α-cristobalite SiO2(101) with 4.9 single silanols per nm², reaction Ru(tmm)(CO)3 → Ru(tmm)(CO)2* + CO (Ru(tmm)(CO)3 = tricarbonyl(trimethylenemethane)ruthenium), 1.63 nm² cell / r2SCAN+rVV10 / d_TS(Ru–O) of the bond formed in the reaction 2.71 Å / Ru–C separation at the saddle point for the bond that breaks 2.73 Å / lower bound on the imaginary frequency of the transition state 111 1/cm
amorphous MoO3 slab with a surface OH density of 4.1 per nm², modeling the native oxide on molybdenum, reaction C6H11* + H2 → C6H12 + H* at a full inhibitor layer of 3-hexyne (bound by hexyne + H* → C6H11*; 2.7 per nm²), 1.46 nm² cell, gas at 10 Pa / transition-state theory on rev-vdW-DF2//r2SCAN+rVV10 (remark: r2SCAN+rVV10 missed its lab check on layers' densities and losses; one patch of a glass that a learned potential made) / Arrhenius parameter E_a for the rate constant from the adsorbed state at 250 °C 1.73 eV / log10 k_fwd (k_fwd in s⁻¹, adsorbed reactant) at 250 °C -4.4 / log10 of the reaction probability per surface collision at 250 °C -18.2
F-terminated amorphous HfO2 (6.7 F nm⁻²), reaction HfCl4 → HfCl4* (between the inhibitors) at a full inhibitor layer of aniline (bound by aniline → aniline*; 3.3 per nm²), less one molecule per cell,, 1.19 nm² cell, gas at 10 Pa / transition-state theory on HSE06-D3(BJ)//r2SCAN+rVV10 (remark: not checked against measurements; a lower path may exist; from a constrained structure, not a true saddle; one patch of a glass that a learned potential made; the product can fall back, so it assumes a further step that takes 1 s; the slab has a lower form; the top may be a constrained point on the way into the layer; with estimated vibrations) / log10 of the net rate per site in s⁻¹ at 150 °C, ignoring competing reactions 4.1 / log10 of the net rate per site in s⁻¹ at 250 °C, ignoring competing reactions 4.1 / log10 of the net rate per site in s⁻¹ at 350 °C, ignoring competing reactions 3.4
W (110), bare, reaction MoCl5 → MoCl4* + Cl* at a full inhibitor layer of 1-hexyne (bound by BuCCH → C6H9* + ½ H2; 5.4 per nm²), less one molecule per cell,, 1.48 nm² cell, gas at 10 Pa / transition-state theory on rev-vdW-DF2//r2SCAN+rVV10 (remark: not checked against measurements; an unconfirmed saddle; other bonds change too; the adsorbed precursor is ionized, so this holds only at about one per cell; the inhibitors move aside, over an unknown barrier; the top may be a constrained point on the way into the layer; with estimated vibrations) / log10 k_fwd (k_fwd in s⁻¹, adsorbed reactant) at 400 °C 8.0
Cu2O(100) with 5.6 bridging OH per nm² (a model of copper's native oxide), carrying the product of O-H* + WF6 → O-WF5* + HF, H2 adsorbed, 1.43 nm² cell, gas at 10 Pa / transition-state theory on r2SCAN+rVV10 (remark: not checked against measurements) / log10(θ) at adsorption-desorption equilibrium for the intact molecule, 250 °C, reactions ignored -7.7
Ru (0001), bare, H2O adsorbed on a full inhibitor layer of chlorotrimethylsilane (bound by SiMe3Cl → SiC3H8Cl* + ½ H2; 2.5 per nm²), 1.57 nm² cell / r2SCAN+rVV10 (remark: includes a rearrangement of the surface; some of the layer's molecules broke further as it was packed) / adsorption-induced change in cell dipole moment, positive with the positive end outward -0.04 e Å / work-function shift on adsorption 0.04 eV / adsorption-energy ZPE correction 0.10 eV / harmonic adsorption entropy at 250 °C and 1 bar -148 J/(mol K)
NH2/H-terminated Si(100)-(2×1) (one of each per dimer, all NH2 on the same side of the dimer row), reaction [C4H9S]* + HfCl4 → Cl* + [C4H9S]HfCl3 at a full inhibitor layer of butanethiol (bound by BuSH + NH2* → C4H9S* + NH3; 3.4 per nm²), less one molecule per cell,, 1.18 nm² cell, gas at 10 Pa / transition-state theory on ωB97M-V//r2SCAN+rVV10 (remark: not checked against measurements; an unconfirmed saddle; with estimated vibrations) / Arrhenius parameter E_a for the rate constant from the adsorbed state at 250 °C 1.49 eV / log10 k_fwd (k_fwd in s⁻¹, adsorbed reactant) at 250 °C -1.3 / lg(k_rev/s⁻¹), T = 250 °C 6.2 / log10 of the reaction probability per surface collision at 250 °C -5.2
Ir (111), bare, reaction Hf(NMe2)4 → Hf(NMe2)3* + NMe2* (Hf(NMe2)4 = tetrakis(dimethylamido)hafnium), 1.02 nm² cell / optB88-vdW//r2SCAN+rVV10 (remark: not checked against measurements) / reaction energy from the separated reactants to the adsorbed products -3.16 eV
β-Si3N4(0001) with 6.0 OH and 6.0 NH per nm², carrying the product of O-H* + Ru(EtCp)(NC4H4) → O-Ru(EtCp)* + pyrrole, reaction Ru(EtCp)* + H2 → RuH* + EtCpH, 1.50 nm² cell / r2SCAN+rVV10 (remark: the saddle may be that of another motion; the slab has a lower form) / Bader charge of the reacting Ru atom at the transition state 0.88 e
(0001) surface of wurtzite CoO bearing 5.7 bridging OH groups per square nanometre, representing cobalt native oxide, bis(ethylcyclopentadienyl)ruthenium adsorbed on a full inhibitor layer of (dimethylamino)trimethylsilane (bound by SiMe3(NMe2) + H* → SiC3H9* + C2H7N; 2.8 per nm²), 1.40 nm² cell / rev-vdW-DF2//r2SCAN+rVV10 (remark: not checked against measurements; this method nearly closes the oxide's gap) / molecular ΔE_ads (negative for binding) -0.55 eV
Ta (110), bare, inhibitor layer of butanethiol (bound by BuSH → C4H9S* + ½ H2), 1.23 nm² cell / optB88-vdW//r2SCAN+rVV10 (remark: r2SCAN+rVV10 missed its lab check on layers' densities and losses) / reaction energy per newly adsorbed molecule as the surface density rises from 0 to 0.8 molecules/nm² -3.21 eV
H-terminated Si(110) (one H per top-layer Si atom) vs. amorphous SiO2 with 4.1 OH/nm², initial uptake of tetrakis(ethylmethylamido)hafnium with no inhibitor, precursor at 10 Pa / transition-state theory on ωB97M-V//r2SCAN+rVV10 (no better than guessing on published processes) (remark: r2SCAN+rVV10 missed its lab check on sticking probabilities; first steps on ideal surfaces, not a film's selectivity; one patch of a glass that a learned potential made; the slab has a lower form; this approach missed its lab check on selectivity; uptake on H-terminated Si(110) may be too high; uptake on SiO2 may be too high) / log10 of the uptake rate on H-terminated Si(110) over that on SiO2 at 150 °C -8.8 / log10 of the uptake rate on H-terminated Si(110) over that on SiO2 at 250 °C -8.4 / log10 of the uptake rate on H-terminated Si(110) over that on SiO2 at 350 °C -8.1